Relaxed structures from a DFT study of interstitial Cu in YAl3N4 (Cm)

They can include metastable forms and reference structures, such as a clean host or a free molecule. Learned potentials proposed many of the starting structures, and made any amorphous part.

A periodic cell (Al27CuN36Y9, charge +1), relaxed in r2SCAN with forces of up to 0.14 eV/Å left:
73
Lattice="0 -9.8123 0 9.1326 0 5.0285 -8.6343 -4.9061 5.0669" pbc="T T T"
N -0.058 -8.283 1.282
N 0.011 -4.864 1.314
N 0.137 -1.64 1.397
Al 1.731 -4.903 2.034
Al 1.592 -8.3 2.063
Cu 3.698 -7.25 2.135
Al 1.841 -1.656 2.121
Al -1.425 -8.207 2.485
Al -1.381 -4.9 2.498
Al -1.359 -1.645 2.485
N 4.852 -8.116 3.42
N -1.232 -6.559 3.434
N 4.71 -1.61 3.439
N -1.282 -9.826 3.497
N 4.926 -4.799 3.54
N -1.253 -3.279 3.491
N -4.692 -9.842 3.942
N 1.221 -8.2 3.926
N 1.266 -4.931 3.902
N -4.685 -13.063 3.96
N -4.64 -6.543 3.962
N 7.188 -6.504 4.008
N 1.262 -1.646 3.978
Al -5.639 -11.452 4.351
Al 0.357 -9.822 4.484
Al -5.52 -8.18 4.461
Al 0.372 -6.55 4.455
Al -5.533 -4.909 4.473
Al 0.386 -3.299 4.46
Al 6.324 -1.612 4.478
Al 6.407 -8.24 4.617
Al 6.44 -4.724 4.69
Y 3.238 -4.925 4.937
Y 3.202 -8.179 4.956
Y -2.705 -6.532 5.047
Y -2.751 -13.013 5.09
Y -8.559 -11.461 5.1
Y -2.784 -9.821 5.098
Y -8.556 -8.139 5.06
Y 3.196 -1.656 5.051
N -6.308 -11.461 6.21
N 3.378 -9.782 6.324
N 3.351 -6.551 6.31
N 3.38 -3.331 6.339
N -2.243 -11.407 6.402
N -2.549 -8.165 6.405
N -2.56 -4.877 6.377
N 0.19 -9.738 6.487
N -5.825 -8.21 6.541
N 5.983 -8.184 6.534
N 0.103 -6.529 6.495
N -5.853 -4.914 6.54
N 0.182 -3.332 6.477
N 6.012 -1.636 6.504
N 6.017 -4.888 6.58
Al -0.519 -11.438 7.065
Al 5.042 -9.821 7.122
Al -0.836 -8.152 7.139
Al 5.026 -6.538 7.126
Al -0.853 -4.898 7.113
Al 5.045 -3.271 7.142
Al 1.908 -9.756 7.438
Al 1.887 -6.539 7.445
Al 1.902 -3.336 7.436
Al -4.011 -8.157 7.532
Al -4.01 -4.92 7.503
Al -2.988 -11.294 8.017
N 1.885 -11.451 8.313
N 2.031 -8.158 8.445
N 2.017 -4.926 8.459
N -1.345 -8.086 9.044
N -1.435 -4.9 9.002
Y 0.496 -5.002 10.04

A periodic cell (Al27CuN36Y9, charge +3), relaxed in r2SCAN with forces of up to 0.19 eV/Å left:
73
Lattice="0 -9.8123 0 9.1326 0 5.0285 -8.6343 -4.9061 5.0669" pbc="T T T"
N 0.138 -8.206 1.371
N 0.179 -4.923 1.367
N 0.189 -1.641 1.363
N 2.458 -6.585 1.763
Al 1.888 -1.662 2.102
Al 1.777 -8.297 2.242
Al 1.85 -4.85 2.2
Al -1.316 -8.169 2.505
Al -1.295 -4.937 2.481
Al -1.288 -1.621 2.466
N -1.2 -3.287 3.403
N 4.752 -1.662 3.448
N -1.254 -9.812 3.465
N 4.829 -8.244 3.522
N -1.14 -6.542 3.456
N 4.802 -4.893 3.534
N -4.615 -9.824 3.809
N -4.582 -13.016 3.947
N -4.594 -6.551 3.956
N 1.346 -4.879 4.046
N 1.274 -1.641 3.972
N 1.29 -8.237 4.064
Al -5.494 -8.212 4.413
Al 0.356 -9.825 4.506
Al 0.457 -6.543 4.525
Al -5.49 -4.945 4.468
Al 0.412 -3.283 4.466
Al 6.382 -1.645 4.453
Al 6.436 -8.263 4.558
Al 6.421 -4.836 4.556
Y 3.215 -1.623 4.987
Y -8.533 -11.463 5.072
Y -2.8 -9.883 5.077
Y -8.549 -8.176 5.083
Y 3.266 -8.194 5.065
Y -2.66 -6.586 5.061
Y -8.537 -4.934 5.074
Y 3.29 -4.804 5.128
Y -2.599 -3.298 5.102
Cu -5.346 -12.073 5.375
N -2.401 -11.488 6.417
N -2.572 -8.227 6.397
N 3.393 -6.515 6.357
N -2.555 -4.947 6.414
N 3.411 -9.9 6.474
N 0.077 -9.767 6.468
N -5.793 -8.214 6.538
N 6.103 -8.127 6.497
N 0.111 -6.551 6.521
N 6.091 -4.914 6.521
N 0.094 -3.335 6.455
N 6.095 -1.613 6.496
N -5.803 -4.917 6.553
N 3.466 -3.08 6.592
Al -0.676 -11.447 7.126
Al 5.25 -9.71 7.063
Al -0.872 -8.177 7.139
Al 5.097 -6.532 7.129
Al 5.285 -3.293 7.106
Al -0.85 -4.95 7.152
Al 1.734 -9.688 7.386
Al 1.757 -3.332 7.422
Al -4.023 -8.203 7.522
Al 1.878 -6.532 7.46
Al -4.015 -4.929 7.528
Al -3.313 -11.469 7.957
Al 3.592 -11.34 8.055
N 1.742 -11.414 8.212
N 2.009 -8.151 8.438
N 2.044 -4.896 8.443
N -1.454 -11.452 9.007
N -1.347 -8.169 9.031
N -1.333 -4.937 9.035

A periodic cell (Al27CuN36Y9, charge -1), relaxed in r2SCAN with forces of up to 0.19 eV/Å left:
73
Lattice="0 -9.8123 0 9.1326 0 5.0285 -8.6343 -4.9061 5.0669" pbc="T T T"
Y 0.072 -3.273 0.044
N 0.194 -4.981 1.339
N 0.193 -1.568 1.34
N 0.039 -8.18 1.453
Al 1.812 -4.953 2.247
Al 1.812 -1.596 2.245
N 2.771 -9.725 2.28
N 2.773 -6.635 2.285
Al -1.333 -4.943 2.426
Al -1.335 -1.602 2.427
Al -1.419 -8.178 2.542
Al 1.548 -8.18 2.507
Al 4.67 -9.774 2.619
Al 4.672 -6.586 2.619
N -1.231 -3.272 3.355
N -1.326 -9.852 3.51
N -1.323 -6.504 3.509
N 4.872 -4.887 3.455
N -4.388 -3.269 3.541
N 4.87 -1.662 3.456
N 4.959 -8.18 3.59
N -4.705 -9.838 3.84
N -4.702 -6.51 3.844
Al -5.499 -11.593 3.907
Al -5.499 -4.759 3.909
N 1.166 -11.468 4.063
N 1.167 -4.889 4.065
N 1 -8.179 4.251
Al -5.557 -8.175 4.357
Al 6.463 -4.932 4.45
Al 0.312 -3.273 4.481
Al 6.462 -1.612 4.45
Al 0.248 -9.856 4.605
Al 6.511 -8.178 4.569
Al 0.25 -6.501 4.604
Y 3.169 -8.173 4.834
Y 3.225 -4.973 4.903
Y 3.22 -1.573 4.902
Y -8.358 -11.529 5.044
Y -8.358 -4.834 5.044
Y -2.702 -3.277 5.011
Y -2.859 -9.86 5.09
Y -2.854 -6.503 5.09
Cu -5.683 -13.081 5.823
N 3.397 -3.273 6.174
N 3.358 -9.755 6.268
N 3.362 -6.6 6.271
N -2.597 -11.489 6.431
N -2.571 -8.182 6.358
N 6.092 -4.955 6.387
N -2.598 -4.876 6.433
N -0.005 -3.273 6.439
N 6.09 -1.586 6.387
N 6.062 -8.177 6.535
N 0.02 -6.532 6.548
N 0.02 -9.825 6.55
N -5.815 -8.18 6.615
Al 5.197 -3.27 6.802
Al 5.068 -9.775 7.011
Al 5.071 -6.576 7.013
Al -0.882 -8.178 7.139
Al -0.869 -11.463 7.169
Al -0.869 -4.895 7.172
Al 1.794 -3.271 7.195
Al 1.828 -9.777 7.347
Al 1.829 -6.576 7.346
Al -3.976 -8.18 7.551
N 1.955 -11.466 8.143
N 1.954 -4.886 8.143
N 1.957 -8.176 8.415
N -1.321 -8.178 9.017
N -1.234 -11.458 9.059
N -1.234 -4.897 9.061

A periodic cell (Al27CuN36Y9, charge -2, atomic moments summing to 0.5 μB), relaxed in r2SCAN with forces of up to 0.13 eV/Å left:
73
Lattice="0 -9.8123 0 9.1326 0 5.0285 -8.6343 -4.9061 5.0669" pbc="T T T"
N 0.223 -4.935 1.373
N 0.22 -1.602 1.371
N 0.071 -8.174 1.472
N 2.78 -3.265 2.349
Al 1.753 -4.909 2.433
Al 1.756 -1.618 2.422
N 2.777 -9.763 2.547
Al -1.415 -8.178 2.549
Al 1.594 -8.158 2.536
Al -1.311 -4.916 2.47
Al -1.312 -1.625 2.468
N 2.776 -6.564 2.585
Al 4.702 -9.786 2.672
Al 4.697 -6.564 2.675
Al 4.672 -3.272 2.659
Al -5.45 -8.186 3.279
N -1.287 -3.268 3.424
N -1.398 -9.84 3.516
N -1.398 -6.513 3.517
N 4.997 -4.91 3.55
N -4.472 -3.285 3.483
N 4.997 -1.629 3.546
N -4.641 -9.825 3.634
N 5.025 -8.177 3.595
N -4.631 -6.551 3.627
Al -5.508 -11.54 3.831
Al -5.503 -4.849 3.812
N 1.031 -11.431 4.188
N 1.023 -4.911 4.196
N 0.948 -8.173 4.279
Al 6.583 -8.178 4.547
Al 6.576 -4.923 4.489
Al 6.576 -1.617 4.488
Al 0.162 -9.829 4.626
Al 0.16 -6.519 4.629
Al 0.234 -3.265 4.575
Y 3.176 -8.179 4.772
Y 3.194 -4.965 4.816
Y 3.196 -1.588 4.815
Y -2.823 -13.086 5.02
Y -8.281 -11.508 5.078
Y -2.962 -9.83 5.098
Y -8.355 -8.175 5.074
Y -2.962 -6.528 5.1
Y -8.273 -4.844 5.079
Cu -5.695 -13.122 5.707
N 3.389 -3.273 6.121
N 3.382 -9.76 6.239
N 3.386 -6.606 6.242
N -2.628 -11.473 6.422
N -2.643 -8.18 6.412
N -2.622 -4.884 6.423
N 6.17 -4.919 6.384
N 6.168 -1.632 6.385
N -0.072 -9.821 6.544
N 6.105 -8.184 6.468
N -0.073 -6.535 6.545
N -0.05 -3.269 6.497
Al 5.186 -3.276 6.763
Al 5.179 -9.869 6.866
Al 5.185 -6.499 6.863
Al -0.905 -11.466 7.178
Al 1.733 -9.838 7.212
Al -0.924 -8.178 7.165
Al 1.731 -6.528 7.21
Al -0.9 -4.887 7.18
Al 1.783 -3.274 7.163
N 1.925 -11.46 8.098
N 1.924 -4.903 8.091
N 1.88 -8.182 8.17
N -1.159 -11.459 9.077
N -1.183 -8.176 9.068
N -1.154 -4.892 9.079

A periodic cell (Al27CuN36Y9, atomic moments summing to 0.6 μB), relaxed in r2SCAN with forces of up to 0.36 eV/Å left:
73
Lattice="0 -9.8123 0 9.1326 0 5.0285 -8.6343 -4.9061 5.0669" pbc="T T T"
Y 0.065 -6.557 0.069
N -0.075 -8.304 1.303
N -0.035 -4.827 1.316
N 0.113 -1.638 1.411
Al 1.685 -4.893 2.037
Al 1.598 -8.268 2.073
Al 1.821 -1.648 2.13
Al -1.442 -8.218 2.503
Al -1.415 -4.883 2.51
Al -1.376 -1.641 2.516
N 4.861 -8.105 3.383
N -1.24 -6.552 3.427
N 4.705 -1.615 3.437
N -1.333 -9.823 3.538
N 4.94 -4.838 3.497
N -1.298 -3.277 3.523
N -4.747 -9.826 3.914
N 1.191 -8.198 3.927
N 1.251 -4.927 3.903
N -4.722 -3.275 3.925
N 1.232 -11.455 3.987
N -4.632 -6.548 3.961
N 7.192 -6.509 4.041
Al -5.619 -11.46 4.414
Al 0.327 -9.812 4.512
Al -5.527 -8.169 4.471
Al 0.359 -6.548 4.454
Al -5.53 -4.923 4.473
Al 0.357 -3.302 4.483
Al 6.322 -1.617 4.476
Al 6.403 -8.228 4.607
Al 6.434 -4.76 4.673
Y 3.198 -8.171 4.9
Y 3.247 -4.935 4.901
Y 3.174 -11.452 5.044
Y -2.7 -6.538 5.049
Y -8.577 -8.124 5.05
Y -2.807 -12.954 5.162
Y -2.865 -9.917 5.161
N -6.443 -11.464 6.227
N 3.399 -9.766 6.292
N 3.339 -6.554 6.291
N 3.397 -3.335 6.304
N -1.951 -11.408 6.392
N -2.547 -8.192 6.39
N -2.558 -4.879 6.377
N 0.279 -9.693 6.506
N 5.976 -8.182 6.536
N 0.093 -6.532 6.493
N -5.86 -4.915 6.54
N 0.264 -3.385 6.485
N 6.012 -1.635 6.506
N -5.84 -8.209 6.552
N 6.001 -4.891 6.571
Cu -4.899 -12.047 7.084
Al -0.308 -11.442 7.114
Al 5.043 -9.816 7.123
Al -0.827 -8.174 7.127
Al 5.015 -6.541 7.117
Al -0.844 -4.893 7.111
Al 5.045 -3.273 7.138
Al 1.88 -6.542 7.435
Al 1.954 -3.366 7.445
Al 1.969 -9.729 7.451
Al -4.002 -8.167 7.53
Al -4.017 -4.907 7.502
Al -2.906 -11.322 7.908
N 1.85 -11.457 8.299
N 2.035 -8.137 8.46
N 2.022 -4.949 8.469
N -1.361 -8.1 9.032
N -1.434 -4.905 9.005
Y 0.494 -4.995 10.049

A periodic cell (Al27CuN36Y9, charge +2, atomic moments summing to 0.8 μB), relaxed in r2SCAN with forces of up to 0.25 eV/Å left:
73
Lattice="0 -9.8123 0 9.1326 0 5.0285 -8.6343 -4.9061 5.0669" pbc="T T T"
N 0.177 -4.928 1.345
N 0.141 -8.201 1.359
N 0.192 -1.644 1.37
N 2.532 -6.574 1.826
Al 1.889 -1.658 2.1
Al 1.772 -8.277 2.232
Al 1.836 -4.856 2.193
Al -1.297 -8.163 2.503
Al -1.275 -4.934 2.48
Al -1.283 -1.624 2.471
N -1.199 -3.282 3.415
N 4.749 -1.665 3.447
N -1.256 -9.811 3.471
N 4.832 -8.247 3.524
N -1.158 -6.537 3.474
N 4.808 -4.894 3.533
N -4.618 -9.815 3.804
N -4.575 -13.01 3.943
N -4.615 -6.542 3.945
N 1.332 -4.877 4.045
N 1.275 -1.638 3.975
N 1.277 -8.232 4.061
Al -5.5 -8.211 4.41
Al 0.353 -9.823 4.504
Al 0.436 -6.542 4.525
Al -5.496 -4.92 4.456
Al 0.406 -3.278 4.466
Al 6.378 -1.646 4.453
Al 6.433 -8.258 4.557
Al 6.421 -4.844 4.556
Y 3.216 -1.621 4.993
Y -8.541 -11.466 5.068
Y -2.801 -9.89 5.069
Y -8.56 -8.174 5.086
Y 3.257 -8.199 5.052
Y -2.689 -6.59 5.056
Y -8.551 -4.937 5.082
Y 3.282 -4.809 5.113
Y -2.601 -3.308 5.097
Cu -5.278 -12.061 5.423
N 3.389 -6.519 6.348
N -2.396 -11.49 6.415
N -2.568 -8.234 6.394
N -2.55 -4.958 6.415
N 3.413 -9.893 6.466
N 0.082 -9.768 6.472
N -5.787 -8.21 6.539
N 6.103 -8.125 6.5
N 0.115 -6.553 6.528
N 6.091 -4.912 6.522
N 0.097 -3.335 6.46
N 6.094 -1.615 6.492
N -5.796 -4.916 6.555
N 3.459 -3.098 6.565
Al -0.681 -11.449 7.13
Al 5.243 -9.708 7.059
Al -0.871 -8.177 7.138
Al 5.094 -6.529 7.122
Al 5.271 -3.297 7.107
Al -0.85 -4.955 7.152
Al 1.745 -9.693 7.388
Al 1.765 -3.334 7.418
Al -4.018 -8.206 7.52
Al 1.884 -6.531 7.466
Al -4.011 -4.931 7.527
Al -3.342 -11.473 7.935
Al 3.606 -11.361 8.089
N 1.756 -11.416 8.209
N 2.009 -8.155 8.439
N 2.036 -4.891 8.444
N -1.451 -11.454 9.007
N -1.355 -8.17 9.028
N -1.343 -4.937 9.034

A periodic cell (Al27CuN36Y9, charge -3), relaxed in r2SCAN with forces of up to 0.16 eV/Å left:
73
Lattice="0 -9.8123 0 9.1326 0 5.0285 -8.6343 -4.9061 5.0669" pbc="T T T"
N 0.212 -8.171 1.411
N 0.163 -4.906 1.427
N 0.213 -1.649 1.403
N 2.796 -9.831 2.408
Al -1.322 -8.2 2.508
Al 1.739 -8.23 2.48
Al -1.339 -4.909 2.533
Al 1.716 -4.815 2.452
Al 1.748 -1.651 2.458
Al -1.326 -1.638 2.508
Al 4.699 -9.814 2.68
Al 4.726 -3.275 2.686
N 2.814 -3.248 2.702
N 2.838 -6.526 2.777
Al 4.869 -6.547 2.777
N -4.561 -9.867 3.444
N -1.371 -9.817 3.512
N -1.377 -6.565 3.496
N -4.564 -3.41 3.473
N -1.399 -3.262 3.519
N 5.043 -8.206 3.613
N -4.562 -6.591 3.598
N 5.072 -4.895 3.608
N 5.046 -1.628 3.559
Al -5.444 -11.522 3.742
Al -5.487 -8.278 3.935
N 0.984 -11.441 4.206
N 1.011 -8.19 4.223
N 0.956 -4.901 4.206
Al 6.638 -8.204 4.515
Al 6.639 -4.912 4.537
Al 6.622 -1.648 4.49
Al 0.178 -9.818 4.63
Al 0.178 -6.55 4.598
Al 0.161 -3.261 4.616
Y 3.176 -4.897 4.731
Y 3.203 -8.082 4.843
Y 3.188 -1.676 4.773
Y -3.029 -13.071 5.078
Y -8.243 -11.43 5.062
Y -3.023 -9.851 5.07
Y -8.255 -8.2 5.077
Y -2.94 -6.568 5.096
Y -8.256 -4.91 5.082
Cu -5.55 -11.416 6.003
N 3.396 -9.802 6.074
N 3.403 -3.319 6.174
N 3.431 -6.42 6.281
N -2.559 -11.455 6.447
N -2.606 -8.218 6.425
N 6.204 -8.216 6.388
N -2.634 -4.892 6.415
N 6.196 -4.944 6.42
N 6.197 -1.65 6.37
N -0.001 -9.819 6.542
N -0.057 -6.554 6.522
N -0.029 -3.286 6.533
Al 5.168 -9.834 6.764
Al 5.238 -3.268 6.779
Al 5.267 -6.632 6.861
Al -0.837 -11.447 7.167
Al 1.843 -9.82 7.172
Al -0.882 -8.212 7.164
Al 1.739 -6.581 7.212
Al -0.898 -4.907 7.155
Al 1.77 -3.272 7.185
N 1.95 -11.466 8.073
N 1.961 -8.195 8.098
Al 3.722 -5.011 8.118
N 1.91 -4.924 8.14
N -1.129 -11.463 9.071
N -1.125 -8.187 9.063
N -1.106 -4.919 9.07

A periodic cell (Al27CuN36Y9, charge +3), relaxed in HSE06 with forces of up to 0.19 eV/Å left:
73
Lattice="0 -9.8123 0 9.1326 0 5.0285 -8.6343 -4.9061 5.0669" pbc="T T T"
N 0.159 -8.189 1.358
N 0.19 -4.943 1.352
N 0.197 -1.645 1.35
N 2.404 -6.591 1.744
Al 1.889 -1.667 2.1
Al 1.836 -4.825 2.206
Al 1.77 -8.332 2.251
Al -1.296 -8.16 2.512
Al -1.278 -4.939 2.495
Al -1.271 -1.625 2.468
N -1.201 -3.287 3.417
N 4.751 -1.659 3.45
N -1.242 -9.808 3.465
N 4.819 -8.232 3.522
N -1.148 -6.541 3.476
N 4.793 -4.895 3.541
N -4.603 -9.825 3.808
N -4.589 -13.015 3.959
N -4.599 -6.552 3.955
N 1.351 -4.874 4.046
N 1.283 -1.643 3.973
N 1.3 -8.241 4.066
Al -5.497 -8.218 4.4
Al 0.363 -9.829 4.507
Al 0.453 -6.544 4.527
Al -5.495 -4.946 4.463
Al 0.408 -3.28 4.469
Al 6.378 -1.645 4.456
Al 6.426 -8.276 4.555
Al 6.412 -4.817 4.559
Y -8.579 -11.465 5.049
Y 3.222 -1.623 4.992
Y -2.788 -9.878 5.067
Y -8.546 -8.188 5.084
Y 3.271 -8.205 5.071
Y -2.674 -6.58 5.064
Y -8.544 -4.924 5.076
Y 3.289 -4.804 5.135
Y -2.621 -3.301 5.096
Cu -5.392 -12.073 5.369
N 3.397 -6.519 6.349
N -2.411 -11.484 6.401
N -2.572 -8.228 6.393
N -2.55 -4.943 6.409
N 3.416 -9.904 6.473
N 0.079 -9.771 6.468
N -5.793 -8.218 6.543
N 6.113 -8.123 6.494
N 0.117 -6.552 6.523
N 6.097 -4.914 6.522
N 0.102 -3.328 6.461
N 6.103 -1.615 6.502
N -5.802 -4.922 6.559
N 3.468 -3.081 6.588
Al -0.685 -11.448 7.104
Al 5.262 -9.708 7.063
Al -0.874 -8.174 7.136
Al 5.096 -6.53 7.131
Al -0.848 -4.95 7.147
Al 5.289 -3.293 7.107
Al 1.735 -9.693 7.39
Al 1.764 -3.327 7.435
Al -4.017 -8.203 7.523
Al 1.885 -6.533 7.461
Al -4.003 -4.925 7.53
Al -3.275 -11.463 7.968
Al 3.601 -11.333 8.037
N 1.759 -11.411 8.242
N 2.003 -8.153 8.439
N 2.035 -4.899 8.452
N -1.48 -11.449 8.995
N -1.341 -8.165 9.034
N -1.334 -4.939 9.035

A periodic cell (Al27CuN36Y9, charge +3, net moment 2 μB), relaxed in HSE06:
73
Lattice="0 -9.8123 0 9.1326 0 5.0285 -8.6343 -4.9061 5.0669" pbc="T T T"
Y 0.042 -3.26 0.034
N 0.176 -4.935 1.327
N 0.148 -8.211 1.364
N 0.205 -1.635 1.377
N 2.523 -6.578 1.821
Al 1.901 -1.647 2.103
Al 1.772 -8.288 2.244
Al 1.826 -4.853 2.182
Al -1.278 -8.165 2.519
Al -1.258 -4.941 2.485
Al -1.255 -1.633 2.489
N -1.195 -3.289 3.415
N -1.307 -9.818 3.507
N 4.81 -8.243 3.545
N -1.153 -6.54 3.48
N 4.802 -4.892 3.529
N 4.723 -1.664 3.456
N -4.712 -9.786 3.692
N -4.553 -12.985 3.921
N -4.597 -6.526 3.945
N 1.292 -11.441 3.989
N 1.342 -4.87 4.037
N 1.296 -8.246 4.079
Al -5.552 -8.111 4.45
Al -5.491 -4.902 4.44
Al 6.375 -1.651 4.428
Al 0.337 -9.822 4.52
Al 6.433 -8.274 4.543
Al 0.448 -6.541 4.523
Al 6.41 -4.83 4.547
Al 0.413 -3.278 4.459
Y 3.219 -11.384 5.02
Y -8.586 -11.482 5.065
Y -2.893 -9.888 5.067
Y 3.269 -8.202 5.101
Y -2.671 -6.581 5.065
Y -8.542 -4.937 5.081
Y 3.287 -4.812 5.102
Y -2.586 -3.305 5.094
Cu -5.261 -12.082 5.442
N 3.395 -6.521 6.349
N -2.411 -11.456 6.39
N -2.575 -8.255 6.373
N -2.56 -4.953 6.419
N 0.081 -3.331 6.448
N 0.109 -9.771 6.488
N -5.78 -8.208 6.51
N 6.127 -8.127 6.487
N 0.11 -6.555 6.518
N -5.794 -4.909 6.548
N 6.1 -4.921 6.509
N 3.458 -3.089 6.541
N 6.126 -1.633 6.479
N 3.477 -9.895 6.611
Al 5.37 -9.749 7.014
Al -0.689 -11.443 7.105
Al -0.871 -8.183 7.125
Al 5.106 -6.53 7.12
Al -0.855 -4.96 7.148
Al 5.296 -3.311 7.087
Al 1.741 -3.346 7.408
Al 1.732 -9.709 7.467
Al -4.012 -8.207 7.527
Al 1.871 -6.526 7.456
Al -4.022 -4.919 7.524
Al -3.306 -11.47 7.952
Al 3.596 -11.453 8.055
N 1.759 -11.444 8.241
N 2.035 -4.893 8.435
N 1.986 -8.136 8.463
N -1.489 -11.456 8.976
N -1.364 -8.168 9.01
N -1.337 -4.945 9.03

A periodic cell (Al27CuN36Y9, charge +2, net moment 1 μB), relaxed in HSE06 with forces of up to 0.15 eV/Å left:
73
Lattice="0 -9.8123 0 9.1326 0 5.0285 -8.6343 -4.9061 5.0669" pbc="T T T"
N 0.135 -8.199 1.349
N 0.168 -4.93 1.335
N 0.193 -1.643 1.366
N 2.51 -6.576 1.823
Al 1.889 -1.659 2.101
Al 1.758 -8.286 2.233
Al 1.821 -4.85 2.19
Al -1.291 -8.167 2.508
Al -1.27 -4.937 2.485
Al -1.278 -1.627 2.475
N -1.198 -3.285 3.421
N 4.75 -1.663 3.449
N -1.255 -9.815 3.478
N 4.829 -8.241 3.531
N -1.165 -6.54 3.483
N 4.807 -4.896 3.539
N -4.612 -9.814 3.802
N -4.567 -13.007 3.939
N -4.612 -6.538 3.946
N 1.335 -4.872 4.044
N 1.282 -1.636 3.979
N 1.282 -8.234 4.063
Al -5.501 -8.209 4.401
Al -5.495 -4.912 4.447
Al 0.355 -9.824 4.507
Al 0.438 -6.54 4.525
Al 0.407 -3.275 4.467
Al 6.377 -1.644 4.456
Al 6.433 -8.266 4.556
Al 6.42 -4.83 4.558
Y 3.223 -1.621 4.999
Y -8.558 -11.465 5.056
Y -2.797 -9.887 5.068
Y -8.555 -8.172 5.083
Y 3.261 -8.201 5.057
Y -2.693 -6.587 5.063
Y -8.545 -4.938 5.079
Y 3.284 -4.814 5.112
Y -2.606 -3.306 5.093
Cu -5.268 -12.065 5.438
N 3.389 -6.522 6.345
N -2.406 -11.486 6.408
N -2.575 -8.236 6.391
N -2.555 -4.955 6.412
N 3.416 -9.891 6.465
N 0.084 -9.768 6.476
N -5.793 -8.212 6.54
N 6.107 -8.123 6.497
N 0.114 -6.552 6.526
N 6.092 -4.916 6.52
N 0.096 -3.331 6.462
N 6.095 -1.616 6.497
N -5.802 -4.916 6.558
N 3.459 -3.106 6.555
Al -0.686 -11.447 7.115
Al 5.248 -9.705 7.06
Al -0.875 -8.175 7.134
Al 5.092 -6.53 7.123
Al -0.853 -4.954 7.148
Al 5.274 -3.302 7.107
Al 1.747 -9.702 7.392
Al 1.767 -3.336 7.419
Al -4.02 -8.206 7.524
Al 1.884 -6.536 7.465
Al -4.012 -4.926 7.529
Al -3.323 -11.47 7.944
Al 3.619 -11.366 8.088
N 1.775 -11.422 8.227
N 2.004 -8.159 8.439
N 2.033 -4.896 8.443
N -1.465 -11.451 8.996
N -1.349 -8.164 9.029
N -1.337 -4.939 9.034

A periodic cell (Al27CuN36Y9, charge +1), relaxed in HSE06:
73
Lattice="0 -9.8123 0 9.1326 0 5.0285 -8.6343 -4.9061 5.0669" pbc="T T T"
N -0.074 -8.281 1.275
N 0.005 -4.867 1.309
N 0.134 -1.639 1.389
Al 1.727 -4.904 2.026
Al 1.575 -8.306 2.051
Cu 3.693 -7.245 2.132
Al 1.839 -1.658 2.118
Al -1.429 -8.21 2.489
Al -1.379 -4.902 2.499
Al -1.355 -1.646 2.485
N 4.847 -8.106 3.423
N -1.237 -6.561 3.441
N 4.71 -1.611 3.441
N -1.285 -9.829 3.501
N 4.926 -4.804 3.544
N -1.253 -3.281 3.493
N -4.687 -9.839 3.948
N 1.23 -8.198 3.919
N 1.274 -4.931 3.899
N -4.675 -13.061 3.964
N -4.634 -6.541 3.966
N 7.193 -6.503 4.008
N 1.268 -1.642 3.977
Al -5.641 -11.452 4.352
Al 0.358 -9.819 4.48
Al -5.521 -8.178 4.462
Al 0.376 -6.549 4.45
Al -5.531 -4.906 4.474
Al 0.391 -3.297 4.454
Al 6.323 -1.612 4.479
Al 6.405 -8.243 4.618
Al 6.442 -4.719 4.694
Y 3.24 -4.923 4.942
Y 3.206 -8.177 4.959
Y 3.201 -1.652 5.05
Y -2.744 -13.02 5.087
Y -8.56 -11.463 5.097
Y -2.78 -9.824 5.097
Y -8.558 -8.139 5.062
Y -2.707 -6.531 5.054
N -6.32 -11.466 6.205
N 3.378 -9.783 6.323
N 3.348 -6.548 6.309
N 3.38 -3.326 6.334
N -2.25 -11.412 6.397
N -2.548 -8.167 6.402
N -2.563 -4.878 6.377
N 0.193 -9.74 6.487
N -5.827 -8.211 6.544
N 5.979 -8.184 6.534
N 0.105 -6.529 6.493
N -5.857 -4.912 6.544
N 0.185 -3.332 6.474
N 6.013 -1.634 6.505
N 6.017 -4.886 6.583
Al -0.522 -11.44 7.055
Al 5.042 -9.823 7.126
Al -0.834 -8.152 7.138
Al 5.023 -6.537 7.127
Al -0.852 -4.899 7.113
Al 5.045 -3.267 7.142
Al 1.91 -9.76 7.441
Al 1.905 -3.336 7.437
Al -4.006 -8.159 7.533
Al 1.89 -6.539 7.451
Al -4.008 -4.918 7.511
Al -2.977 -11.295 8.017
N 1.883 -11.454 8.319
N 2.027 -8.16 8.45
N 2.015 -4.925 8.465
N -1.344 -8.085 9.043
N -1.431 -4.901 9.003
Y 0.493 -4.998 10.039
